Simulation summary

amorphous Ga-Zn-O with Ga:Zn = 5:1, Ga atom (neighbours O at 1.90, 1.92, 2.00 and 2.00 Å; H at 1.61 Å; nearest metal Ga at 2.93 Å; 1.61 Å from the defect) at an O vacancy with one H 2.1 Å away (charge -1; as H on metal; the missing O was bonded to 3 Ga; the metals nearest to the vacant site are Ga at 1.5 Å, Ga at 1.6 Å, Ga at 2.1 Å, Ga at 3.2 Å and Zn at 3.3 Å) by DFT (r2SCAN) (remark: not checked against measurements; a learned potential made the glass; metals trap two of the electrons; without the cell's charged background, about 0.2 eV higher per unit of positive charge; with the core hole its sign may differ) -> initial-state chemical shift of the Ga 1s binding energy from its mean in the defect-free film -0.12 eV, initial-state ΔBE(Ga 1s) vs. the same atom without the defect 0.03 eV
Ga₂O₃ in the amorphous phase, Ga atom (bonded to 5 O; 3.56 Å from the defect) at an O vacancy holding one H (charge -1; as H on metal; the missing O was bonded to 3 Ga; nearest metals Ga at 1.6 Å, Ga at 1.9 Å, Ga at 2.1 Å, Ga at 3.2 Å and Ga at 3.4 Å) by DFT (r2SCAN) (remark: not checked against measurements; a learned potential made the glass; metals trap two of the electrons; without the cell's charged background, about 0.2 eV higher per unit of positive charge; with the core hole its sign may differ) -> initial-state chemical shift of the Ga 1s binding energy from its mean in the defect-free film 0.42 eV, initial-state ΔBE(Ga 1s) vs. the same atom without the defect 0.05 eV
amorphous In-Ga-O with In:Ga = 1:5, Ga atom (bonded to 4 O; to 5 O without the defect; 2.64 Å from the defect) at an O vacancy with two H 4.0 and 5.8 Å away (charge +2; as one H on metal and a hydroxyl; the missing O was bonded to 3 Ga; the metals nearest to the vacant site are Ga at 2.1 Å, Ga at 2.2 Å, Ga at 2.6 Å, Ga at 2.8 Å and Ga at 3.0 Å) by DFT (r2SCAN) (remark: not checked against measurements; a learned potential made the glass; includes a lasting rearrangement of the glass; without the cell's charged background, about 0.2 eV higher per unit of positive charge; with the core hole its sign may differ) -> initial-state chemical shift of the Ga 1s binding energy from its mean in the defect-free film 0.23 eV, initial-state ΔBE(Ga 1s) vs. the same atom without the defect 0.13 eV
amorphous In-Ga-O with In:Ga = 1:2, Ga atom (bonded to 5 O; 2.70 Å from the defect) at an O vacancy holding two H (charge 0; as two H on metals; the missing O was bonded to 3 Ga; nearest metals Ga at 1.9 Å, Ga at 2.3 Å, Ga at 2.4 Å, Ga at 2.9 Å and Ga at 3.0 Å) by DFT (r2SCAN) (remark: not checked against measurements; a learned potential made the glass; with the core hole its sign may differ) -> initial-state chemical shift of the Ga 1s binding energy from its mean in the defect-free film 0.19 eV, initial-state ΔBE(Ga 1s) vs. the same atom without the defect -0.10 eV